[r2SCAN] intergranular diffusion of Te along the Σ9 (221)[11̄0] symmetric tilt boundary in fcc Ag (remark: this method missed its lab check): segregation energy, E_seg, with respect to the most stable bulk site in Ag (negative for attraction) = -0.34 eV